First-principles data

When RhZrMg [No. 62] is calculated with r²SCAN, the volume per atom is 18 Å^3/atom.

When Hf2MnCaN4 [No. 63] is calculated with r²SCAN, the volume per atom is 13 Å^3/atom.

We ran r2SCAN+U on PuMgBa2O6 [No. 225] and found that its volume per atom is 15 Å^3/atom.

We ran r²SCAN on Al2AuIr2CrTi2 [No. 115] and found that its volume per atom is 15 Å^3/atom.